Calculated properties

At the r2SCAN+rVV10 shifted to the HSE06 gap level, NaSn$_{2}$IBr$_{4}$ (C2/m, #12) shows a refractive index n for 589 nm light polarised at 28° to the c axis of 2.39, a refractive index for 589 nm light polarised parallel to the b-axis of 2.70 and an index of refraction at 52° to the a-axis for a wavelength of 589 nm of 2.80.

According to r2SCAN shifted to the HSE06 gap, Sr$_{2}$Fe$_{2}$OS$_{2}$F$_{2}$ (I4/mmm, #139) has an ordinary refractive index at 589 nm of 2.22 and an index of refraction for c-polarized light (589 nm) of 1.99.

According to r2SCAN shifted to the HSE06 gap, Sr$_{2}$VN$_{3}$ (Cmcm, #63) has a refractive index for 589 nm light polarised parallel to the a-axis of 2.77, a refractive index for 589 nm light polarised parallel to the b-axis of 2.79 and an index of refraction for c-polarized light (589 nm) of 3.13.

According to r2SCAN+rVV10 shifted to the HSE06 gap, Cs3LiTh2S6 (C2/m) has a refractive index at 589 nm normal to the ab plane of 2.19, a refractive index for 589 nm light polarised parallel to the b-axis of 2.25 and a refractive index for 589 nm light polarised parallel to the a-axis of 2.26.

According to r2SCAN+rVV10 shifted to the HSE06 gap, C$_{6}$H$_{15}$ClN$_{2}$O (P2$_{1}$, #4) has a refractive index at 589 nm nearly normal to the ab plane of 1.56, an index of refraction at 8° to the a-axis for a wavelength of 589 nm of 1.62 and a refractive index for 589 nm light polarised parallel to the b-axis of 1.62.

According to r2SCAN shifted to the HSE06 gap, YBe$_{2}$B$_{4}$O$_{8}$(BO$_{3}$) (Pna2$_{1}$, #33) has a refractive index for 589 nm light polarised parallel to the a-axis of 1.65, a refractive index for 589 nm light polarised parallel to the b-axis of 1.65 and an index of refraction for c-polarized light (589 nm) of 1.64.

According to r2SCAN+U shifted to the HSE06 gap, NiCo3F8 (P1) has a refractive index at 589 nm for light polarized at 20° to b of 1.49, an index of refraction at 33° to the a-axis for a wavelength of 589 nm of 1.49 and a refractive index n for 589 nm light polarised at 7° to the c axis of 1.52.

At the r2SCAN+rVV10 shifted to the HSE06 gap level, YbI2 (P-3m1) shows an ordinary refractive index at 589 nm of 2.11 and an index of refraction for c-polarized light (589 nm) of 1.97.

According to r2SCAN+rVV10 shifted to the HSE06 gap, AsPS$_{4}$ (P$\bar{1}$, #2) has a refractive index for 589 nm light polarised parallel to the b-axis of 2.55, an index of refraction for c-polarized light (589 nm) of 2.56 and a refractive index for 589 nm light polarised parallel to the a-axis of 2.79.

According to r2SCAN+rVV10 shifted to the HSE06 gap, PbYInCl$_{6}$ (P$\bar{3}$1c, #163) has an ordinary refractive index at 589 nm of 1.98 and an index of refraction for c-polarized light (589 nm) of 1.93.

According to r2SCAN shifted to the HSE06 gap, YNbPd$_{2}$Sn$_{2}$ (Pmn2$_{1}$, #31) has a refractive index for 589 nm light polarised parallel to the a-axis of 5.42, a refractive index for 589 nm light polarised parallel to the b-axis of 4.78 and an index of refraction for c-polarized light (589 nm) of 4.61.

According to r2SCAN shifted to the HSE06 gap, BaAg$_{2}$S$_{2}$ (P$\bar{3}$m1, #164) has an ordinary refractive index at 589 nm of 2.75 and an index of refraction for c-polarized light (589 nm) of 2.77.